Compound	System	Functional	Remark	Solute segregation energy, referenced to a substitutional site in bulk TiSi2 (negative values favour segregation) [eV]
TiSi2 (Strukturbericht C54), (113) twin boundary, As on Si site	in place of one silicon atom 2.7 Å off the boundary plane, one impurity atom per 0.72 nm², indexed with a < b < c	DFT-r2SCAN	not checked against measurements	0.01